TaSe2 (tantalum selenide) (space group R-3m), two-dimensional crystal, 3L | optB88-vdW | energy of cleavage: 0.42 J m⁻²
TiS3 (titanium sulfide) (space group Cmcm), two-dimensional crystal, 2L | HSE06+D3 | energy of cleavage: 0.28 J m⁻²
Cu2Sb2Se5 (space group C2/m), two-dimensional crystal, 1 ML | rVV10 | energy of cleavage: 0.43 J m⁻²
Hf3ZrTiSe10 (hafnium zirconium titanium selenide) (space group Cm), two-dimensional crystal, 1 ML | rVV10 | energy of cleavage: 0.40 J m⁻²
Bi3Te4 (bismuth telluride) (space group R-3m), two-dimensional crystal, 1 ML | rVV10 | energy of cleavage: 0.45 J m⁻²
CrMnSe4 (space group P2/m), sheet, 2 layers | r2SCAN+rVV10 | energy of cleavage: 0.47 J m⁻²
CuI (space group P-3m1), sheet, 2 layers | PET-OMat-S+D3(BJ) (machine-learned potential) | energy of cleavage: 0.39 J m⁻²
Te2As2S (space group R-3m), two-dimensional crystal, 1 ML | r2SCAN+D3(BJ) | energy of cleavage: 0.35 J m⁻²
HfSnS4 (hafnium tin sulfide) (space group Pmc21), two-dimensional crystal, 3L | rVV10 | energy of cleavage: 0.37 J m⁻²
Sb2Te5 (space group C2/m), two-dimensional crystal, 2L | MACE-MPA-0+D3(BJ) (machine-learned potential) | energy of cleavage: 0.53 J m⁻²
HfZrTiS6 (hafnium zirconium titanium sulfide) (space group Cm), two-dimensional crystal, 2L | r2SCAN+D3(BJ) | energy of cleavage: 0.37 J m⁻²
Ni5GeS2 (space group I4/mmm), two-dimensional crystal, 1 ML | LDA | energy of cleavage: 0.48 J m⁻²